First-principles data

Within RPBE//r2SCAN+rVV10, the reaction O-InMe(dmp)* + H2O → O-In(OH)(dmp)* + CH4 (co-reactant's ligand exchange; following O-H* + InMe2(dmp) → O-InMe(dmp)* + CH4; the grafted In is bonded to one O of the surface; dmp = 3-dimethylaminopropyl) on low-cristobalite SiO2(101) carrying 4.9 single (Q³) SiOH groups per 100 Å² (periodic cell with a 1.63 nm² cross section) (remark: r2SCAN+rVV10 missed its lab check on barriers) is found to have an activation barrier (from the adsorbed state) of 1.27 eV, a transition-state energy (relative to the separated reactants) of 0.93 eV and a reverse barrier (from the adsorbed products) of 1.74 eV. The etch step (*N)2(*NH)SiF + HF(g) + H2O(g) → (*N)(*NH)SiF2 + *NH + H2O(g) (HF breaking the Si-N back bond (to *N), with H2O as the proton's relay) on amorphous Si3N4 surface terminated with 4.3 NH2 and 4.3 NH per nm² (Si center, neighbors before reaction F (1.61 Å), N (1.70 Å), N (1.78 Å) and N (1.82 Å), scission of the 1.78 Å bond, 1.16 nm² cell) was studied in r2SCAN+rVV10 (remark: this method missed its lab check on barriers; a lower path may exist; its edge-sharing tetrahedra may be unusually reactive; one patch of a glass that a learned potential made; one site of one small amorphous model; the surface is metastable, as it has a lower form), where its activation barrier (from the adsorbed state) equals 1.72 eV. The etch step (*Ge)(*GeH)2Ge(NH2) + HF(g) → (*Ge)(*GeH)GeF(NH2) + *GeH2 (HF breaking the Ge-Ge chain bond) on Ge(110), with one H on each top Ge atom (1.36 nm² cell) was studied in rev-vdW-DF2//r2SCAN+rVV10 (remark: r2SCAN+rVV10 missed its lab check on barriers), where its activation barrier (from the adsorbed state) equals 2.20 eV, its transition-state energy (relative to the separated reactants) equals 1.59 eV and its reverse barrier equals 0.79 eV. Within HSE06-D3(BJ)//r2SCAN+rVV10 with a ωB97M-V cluster correction, the etch step (*Si)SiH3 + *Si-H → *Si-*Si + SiH4(g) (SiH4 leaving, with a neighbour's H; once the site has reacted with 2 H2) on Si(110) with a monolayer of H (one on each outermost Si atom) (periodic slab with a lateral area of 1.25 nm²) (remark: r2SCAN+rVV10 missed its lab check on barriers; a higher saddle may lie on the way; the saddle covers only part of the step) is found to have an activation barrier of 1.75 eV.